HSE06 on r2SCAN geometries run on Ga₂O₃ in the amorphous phase, Ga atom (bonded to 4 O; 3.37 Å from the defect) at an O vacancy holding two H (charge +2; as one H on metal and a hydroxyl; the missing O was bonded to 3 Ga; nearest metals Ga at 1.7 Å, Ga at 2.1 Å, Ga at 2.9 Å, Ga at 3.3 Å and Ga at 3.4 Å) (remark: such values missed their lab check; a learned potential made the glass) finished: ⁷¹Ga quadrupole coupling constant (C_Q) = 22.1 MHz
LAK on r2SCAN geometries run on amorphous ternary oxide containing indium and gallium in a mole ratio of 1 to 5, Ga atom (bonded to 5 O; 3.58 Å from the defect) at an O vacancy holding one H (charge +1; as H on metal; the missing O was bonded to 4 Ga; nearest metals Ga at 1.9 Å, Ga at 2.2 Å, Ga at 2.3 Å, Ga at 2.5 Å and Ga at 3.3 Å) (remark: such values missed their lab check; a learned potential made the glass) finished: ⁷¹Ga quadrupole coupling constant (C_Q) = -24.5 MHz
r2SCAN with semicore states run on amorphous In-Ga oxide (In:Ga = 1:2), Ga atom (bonded to 5 O at 1.88 to 2.00 Å), defect-free, quenched sample 4 (remark: such values missed their lab check; a learned potential made the glass; the sign means little, as η is near 1) finished: ⁷¹Ga quadrupole coupling constant (C_Q) = -11.4 MHz
DFT (r2SCAN) run on amorphous Ga-Zn oxide (Ga:Zn = 5:1), Ga atom (bonded to 4 O; 3.47 Å from the defect) at an O vacancy (charge 0; the missing O was bonded to 3 Ga; nearest metals Ga at 1.2 Å, Ga at 1.7 Å, Ga at 2.6 Å, Ga at 3.1 Å and Ga at 3.1 Å) (remark: such values missed their lab check; a learned potential made the glass; includes a lasting rearrangement of the glass) finished: ⁷¹Ga quadrupole coupling constant (C_Q) = -15.8 MHz, electric-field-gradient (EFG) asymmetry η = 0.46
DFT (r2SCAN) run on amorphous ternary oxide containing gallium and zinc in a mole ratio of 2 to 1, Ga atom (bonded to 4 O; 2.35 Å from the defect) at interstitial H (charge +1; as a hydroxyl; nearest metals Ga at 2.3 Å, Ga at 2.5 Å, Ga at 2.5 Å, Ga at 2.7 Å and Zn at 2.8 Å) (remark: such values missed their lab check; a learned potential made the glass; includes a lasting rearrangement of the glass) finished: ⁷¹Ga quadrupole coupling constant (C_Q) = -15.6 MHz, electric-field-gradient (EFG) asymmetry η = 0.82
HSE06 on r2SCAN geometries run on non-crystalline In–Ga–Zn oxide with [In]:[Ga]:[Zn] = 1:4:1, Ga atom (bonded to 5 O; to 6 O without the defect; 3.79 Å from the defect) at an O vacancy holding one H (charge +1; as H on metal; the missing O was bonded to 1 In, 1 Ga and 1 Zn; nearest metals Ga at 1.9 Å, In at 2.2 Å, Zn at 2.2 Å, Ga at 3.4 Å and Ga at 3.6 Å) (remark: such values missed their lab check; a learned potential made the glass) finished: ⁷¹Ga quadrupole coupling constant (C_Q) = -21.2 MHz
LAK on r2SCAN geometries run on non-crystalline In–Ga–Zn oxide with [In]:[Ga]:[Zn] = 2:3:1, Ga atom (bonded to 4 O; 3.30 Å from the defect) at interstitial H (charge -1; as a hydroxyl; nearest metals Ga at 2.3 Å, In at 2.7 Å, In at 2.8 Å, In at 3.1 Å and Ga at 3.2 Å) (remark: such values missed their lab check; a learned potential made the glass; it may ionize in a larger cell; metals trap two of the electrons, and in HSE06 such forms are almost never as stable as charge +1) finished: ⁷¹Ga quadrupole coupling constant (C_Q) = 18.9 MHz